Task: estimate the optB86b-vdW on r²SCAN geometries result for Re on Ti's site in Ti2N (space group P42/mnm) (remark: not checked against measurements).
Answer: solution energy (against bulk Re and bulk Ti) 1.74 eV

Task: estimate the DD-PBE0 on r²SCAN geometries result for an added W atom in a-Ga2O3 (q = +5, E_F = E_g/2 above the VBM, average of the lowest-energy sites of all cells) (remark: not checked against measurements; a learned potential made the glass; charge or spin leaves the guest in some cells).
Answer: solution energy (against a free W atom) -11.47 eV

Q: What does PBEsol on r²SCAN geometries give for substitutional Be on the Al site (Be_Al) in AlOs (space group Pm-3m) (chemical potentials bounded by the elemental phases or spontaneous vacancy formation, competing compounds not considered) (remark: not checked against measurements)?
A: The solution energy (Os-rich, Be from bulk Be) is 0.38 eV and the solution energy (Al-rich, Be from bulk Be) is 1.09 eV.

Task: estimate the PBEsol on r²SCAN geometries result for Ni in an interstitial position (Ni_i) in W2N (space group I4_1/amd) (remark: not checked against measurements; the host's order may not be its lowest; a lower, disordered structure isn't counted).
Answer: solution energy (against bulk Ni) 2.89 eV

Task: estimate the PBEsol on r²SCAN geometries result for substitutional K on the Si site (K_Si) in Ti5Si3 (space group P6_3/mcm) (chemical potentials bounded by the elemental phases or spontaneous vacancy formation, competing compounds not considered) (remark: not checked against measurements).
Answer: solution energy (Ti-rich, K from bulk K) 5.74 eV and solution energy (Si-rich, K from bulk K) 7.98 eV

Task: estimate the DFT (r2SCAN) result for substitutional Cd on the C site (Cd_C) in NbC (space group Fm-3m) (remark: not checked against measurements).
Answer: solution energy (against bulk Cd and diamond) 6.18 eV

Q: What does r²SCAN on r²SCAN+rVV10 geometries give for one Kr atom in amorphous Al3O3N (at one cell's lowest site, centred 1.05 Å from the nearest atom of the undisturbed glass, closest contact Kr to Al 2.58 Å) (remark: not checked against measurements; a learned potential made the glass; bonds of the glass change)?
A: The solution energy (from the free gas, negative if bound) is 2.43 eV.

Task: estimate the r²SCAN+rVV10 on r²SCAN geometries result for Ta interstitial in hydrogenated amorphous silicon nitride (a-SiN:H, 20 at.% H) (q = +4, E_F = E_g/2 above the VBM, average of the lowest-energy sites of all cells) (remark: not checked against measurements; the glass is a bond-switching model; the guest binds to a flaw of the glass in some cells).
Answer: solution energy (against bulk Ta) 6.24 eV and solution energy (against a free Ta atom) -2.07 eV

Q: What does DFT (r2SCAN) give for an added Ta atom in a-Ta39Al14N47 (relaxed from the largest voids, site-averaged) (remark: not checked against measurements; a learned potential made the glass)?
A: The solution energy (against bulk Ta) is 1.35 eV.

Q: What does PBEsol on r²SCAN geometries give for an added iridium atom in amorphous SiO2 with OH/Si = 1/6 (q = -1, E_F = E_g/2 above the VBM, average of the lowest-energy sites of all cells) (remark: not checked against measurements; the glass is a bond-switching model)?
A: The solution energy (against bulk Ir) is 4.95 eV and the solution energy (against a free Ir atom) is -3.42 eV.

Q: What does r²SCAN+rVV10 on r²SCAN geometries give for the Co interstitial defect in hydrogenated amorphous silicon nitride with excess Si (SiN:H, 13 at.% H) (q = -1, E_F = E_g/2 above the VBM, average of the lowest-energy sites of all cells) (remark: not checked against measurements; the glass is a bond-switching model)?
A: The solution energy (against bulk Co) is 0.85 eV and the solution energy (against a free Co atom) is -4.04 eV.

Task: estimate the optB86b-vdW on r²SCAN geometries result for In on Si's site in NiSi2 (space group Fm-3m) (rich limits set by the pure elements or spontaneous vacancies, ignoring other compounds) (remark: not checked against measurements).
Answer: solution energy (Ni-rich, In from bulk In) 0.36 eV and solution energy (Si-rich, In from bulk In) 0.85 eV